Calculated properties

When Ni2YSrGe4 (Amm2, orthorhombic) is calculated with r²SCAN, the absorptive part of the interband relative permittivity at 3 eV is 13 and the absorptive part of the interband relative permittivity at 5 eV is 9.0.
We ran r²SCAN on Pd6Ce6P17 (I-43m, cubic) and found that its absorptive part of the interband relative permittivity at 0.5 eV is 14, its absorptive part of the interband relative permittivity at 0.75 eV is 9.1, its absorptive part of the interband relative permittivity at 1 eV is 8.7, its absorptive part of the interband relative permittivity at 1.25 eV is 8.7, its absorptive part of the interband relative permittivity at 1.5 eV is 13 and its absorptive part of the interband relative permittivity at 2 eV is 15.
We ran r²SCAN on Ni2Ca2Si (Fdd2, orthorhombic) and found that its absorptive part of the interband relative permittivity at 0.5 eV is 70, its absorptive part of the interband relative permittivity at 0.75 eV is 53, its absorptive part of the interband relative permittivity at 1 eV is 29, its absorptive part of the interband relative permittivity at 1.25 eV is 21, its absorptive part of the interband relative permittivity at 1.5 eV is 18 and its absorptive part of the interband relative permittivity at 2 eV is 14.
We ran r²SCAN on Ti3WC4 (I4/mmm) and found that its absorptive part of the interband relative permittivity at 0.5 eV is 50, its absorptive part of the interband relative permittivity at 0.75 eV is 35, its absorptive part of the interband relative permittivity at 1 eV is 13, its absorptive part of the interband relative permittivity at 1.25 eV is 9.5, its absorptive part of the interband relative permittivity at 1.5 eV is 8.7 and its absorptive part of the interband relative permittivity at 2 eV is 9.5.
When Ir4Sc3Y (P4/mmm, tetragonal) is calculated with r²SCAN, the absorptive part of the interband relative permittivity at 0.5 eV is 72, the absorptive part of the interband relative permittivity at 0.75 eV is 68, the absorptive part of the interband relative permittivity at 1 eV is 60, the absorptive part of the interband relative permittivity at 1.25 eV is 36, the absorptive part of the interband relative permittivity at 1.5 eV is 23 and the absorptive part of the interband relative permittivity at 2 eV is 10.
When W2NbTa (P4/mmm, tetragonal) is calculated with r²SCAN, the absorptive part of the interband relative permittivity at 3 eV is 18 and the absorptive part of the interband relative permittivity at 5 eV is 24.
We ran r²SCAN on Hf2Pt2Au (P4/mbm) and found that its absorptive part of the interband relative permittivity at 0.5 eV is 66, its absorptive part of the interband relative permittivity at 0.75 eV is 48, its absorptive part of the interband relative permittivity at 1 eV is 34, its absorptive part of the interband relative permittivity at 1.25 eV is 21, its absorptive part of the interband relative permittivity at 1.5 eV is 18 and its absorptive part of the interband relative permittivity at 2 eV is 12.
We ran r²SCAN on Ga5Zn4Mg (C2/m, monoclinic) and found that its absorptive part of the interband relative permittivity at 0.5 eV is 108, its absorptive part of the interband relative permittivity at 0.75 eV is 97, its absorptive part of the interband relative permittivity at 1 eV is 67, its absorptive part of the interband relative permittivity at 1.25 eV is 60, its absorptive part of the interband relative permittivity at 1.5 eV is 50 and its absorptive part of the interband relative permittivity at 2 eV is 39.
When PdAu6Zn2 (C2/m) is calculated with r²SCAN, the absorptive part of the interband relative permittivity at 0.5 eV is 84, the absorptive part of the interband relative permittivity at 0.75 eV is 42, the absorptive part of the interband relative permittivity at 1 eV is 28, the absorptive part of the interband relative permittivity at 1.25 eV is 27, the absorptive part of the interband relative permittivity at 1.5 eV is 18 and the absorptive part of the interband relative permittivity at 2 eV is 8.3.
When Al3Ga8In3 (Immm, orthorhombic) is calculated with r²SCAN, the absorptive part of the interband relative permittivity at 3 eV is 8.4 and the absorptive part of the interband relative permittivity at 5 eV is 1.6.
We ran r²SCAN on Pt3NiLa2Sb4 (P-4m2, tetragonal) and found that its absorptive part of the interband relative permittivity at 0.5 eV is 67, its absorptive part of the interband relative permittivity at 0.75 eV is 47, its absorptive part of the interband relative permittivity at 1 eV is 23, its absorptive part of the interband relative permittivity at 1.25 eV is 18, its absorptive part of the interband relative permittivity at 1.5 eV is 17 and its absorptive part of the interband relative permittivity at 2 eV is 17.
When AuGeSe3 (C2/m, monoclinic) is calculated with r2SCAN+rVV10, the absorptive part of the interband relative permittivity at 3 eV is 8.1 and the absorptive part of the interband relative permittivity at 5 eV is 10.
We ran r2SCAN+rVV10 on MoVS4 (P-6m2, hexagonal) and found that its absorptive part of the interband relative permittivity at 3 eV is 17 and its absorptive part of the interband relative permittivity at 5 eV is 12.
When Y2ScAu3 (P4/mmm) is calculated with r²SCAN, the absorptive part of the interband relative permittivity at 3 eV is 7.8 and the absorptive part of the interband relative permittivity at 5 eV is 6.8.
We ran r²SCAN on SmBCO (SmBCO) and found that its absorptive part of the interband relative permittivity at 0.5 eV is 6.7, its absorptive part of the interband relative permittivity at 0.75 eV is 4.6, its absorptive part of the interband relative permittivity at 1 eV is 8.3, its absorptive part of the interband relative permittivity at 1.25 eV is 8.5, its absorptive part of the interband relative permittivity at 1.5 eV is 6.0 and its absorptive part of the interband relative permittivity at 2 eV is 3.4.
We ran r²SCAN on NiNbB2 (Pnma, orthorhombic) and found that its absorptive part of the interband relative permittivity at 3 eV is 14 and its absorptive part of the interband relative permittivity at 5 eV is 11.
We ran r²SCAN on Ga5Y4Si2 (P2/m, monoclinic) and found that its absorptive part of the interband relative permittivity at 0.5 eV is 57, its absorptive part of the interband relative permittivity at 0.75 eV is 42, its absorptive part of the interband relative permittivity at 1 eV is 31, its absorptive part of the interband relative permittivity at 1.25 eV is 24, its absorptive part of the interband relative permittivity at 1.5 eV is 16 and its absorptive part of the interband relative permittivity at 2 eV is 18.
When Cu5IrMg6 (Cmmm, orthorhombic) is calculated with r²SCAN, the absorptive part of the interband relative permittivity at 0.5 eV is 106, the absorptive part of the interband relative permittivity at 0.75 eV is 60, the absorptive part of the interband relative permittivity at 1 eV is 35, the absorptive part of the interband relative permittivity at 1.25 eV is 21, the absorptive part of the interband relative permittivity at 1.5 eV is 16 and the absorptive part of the interband relative permittivity at 2 eV is 14.
When Sr2LaRh4Sn3 (P-4m2) is calculated with r²SCAN, the absorptive part of the interband relative permittivity at 3 eV is 11 and the absorptive part of the interband relative permittivity at 5 eV is 5.8.
When Rh2IrIn4 (R-3m) is calculated with r²SCAN, the absorptive part of the interband relative permittivity at 3 eV is 8.1 and the absorptive part of the interband relative permittivity at 5 eV is 9.5.
When MgCuP (P-62m) is calculated with r²SCAN, the absorptive part of the interband relative permittivity at 0.5 eV is 0.04, the absorptive part of the interband relative permittivity at 0.75 eV is 0.07, the absorptive part of the interband relative permittivity at 1 eV is 0.30, the absorptive part of the interband relative permittivity at 1.25 eV is 0.56, the absorptive part of the interband relative permittivity at 1.5 eV is 1.0 and the absorptive part of the interband relative permittivity at 2 eV is 3.3.
When SrSbSe2F (P4/nmm, tetragonal) is calculated with r2SCAN+rVV10, the absorptive part of the interband relative permittivity at 3 eV is 3.5 and the absorptive part of the interband relative permittivity at 5 eV is 2.5.
When Cu2RhY3 (P-3m1, trigonal) is calculated with r²SCAN, the absorptive part of the interband relative permittivity at 3 eV is 8.4 and the absorptive part of the interband relative permittivity at 5 eV is 11.
When Y3Ru2 (I4/mmm) is calculated with r2SCAN+rVV10, the absorptive part of the interband relative permittivity at 3 eV is 13 and the absorptive part of the interband relative permittivity at 5 eV is 8.2.
We ran r2SCAN+rVV10 on IrLa2 (P-3m1, trigonal) and found that its absorptive part of the interband relative permittivity at 0.5 eV is 30, its absorptive part of the interband relative permittivity at 0.75 eV is 29, its absorptive part of the interband relative permittivity at 1 eV is 32, its absorptive part of the interband relative permittivity at 1.25 eV is 32, its absorptive part of the interband relative permittivity at 1.5 eV is 22 and its absorptive part of the interband relative permittivity at 2 eV is 8.9.
When Ga3Pd2IrMg3 (P-62m, hexagonal) is calculated with r²SCAN, the absorptive part of the interband relative permittivity at 3 eV is 9.9 and the absorptive part of the interband relative permittivity at 5 eV is 6.8.
When InV2C (P6_3/mmc, hexagonal) is calculated with r²SCAN, the absorptive part of the interband relative permittivity at 0.5 eV is 30, the absorptive part of the interband relative permittivity at 0.75 eV is 39, the absorptive part of the interband relative permittivity at 1 eV is 22, the absorptive part of the interband relative permittivity at 1.25 eV is 15, the absorptive part of the interband relative permittivity at 1.5 eV is 17 and the absorptive part of the interband relative permittivity at 2 eV is 27.
We ran r²SCAN on Cu3Ir2Sc4 (P-3m1, trigonal) and found that its absorptive part of the interband relative permittivity at 0.5 eV is 89, its absorptive part of the interband relative permittivity at 0.75 eV is 56, its absorptive part of the interband relative permittivity at 1 eV is 38, its absorptive part of the interband relative permittivity at 1.25 eV is 33, its absorptive part of the interband relative permittivity at 1.5 eV is 23 and its absorptive part of the interband relative permittivity at 2 eV is 17.
We ran r²SCAN on Ga2Co2LaB (P4/mmm, tetragonal) and found that its absorptive part of the interband relative permittivity at 3 eV is 12 and its absorptive part of the interband relative permittivity at 5 eV is 9.1.
We ran r²SCAN on Ga3IrY (P2_1/m, monoclinic) and found that its absorptive part of the interband relative permittivity at 0.5 eV is 55, its absorptive part of the interband relative permittivity at 0.75 eV is 41, its absorptive part of the interband relative permittivity at 1 eV is 32, its absorptive part of the interband relative permittivity at 1.25 eV is 29, its absorptive part of the interband relative permittivity at 1.5 eV is 24 and its absorptive part of the interband relative permittivity at 2 eV is 16.
When In3Ni4La2 (Cmce, orthorhombic) is calculated with r²SCAN, the absorptive part of the interband relative permittivity at 3 eV is 14 and the absorptive part of the interband relative permittivity at 5 eV is 8.3.
When AuPd3Ca (Imma, orthorhombic) is calculated with r²SCAN, the absorptive part of the interband relative permittivity at 3 eV is 9.8 and the absorptive part of the interband relative permittivity at 5 eV is 5.1.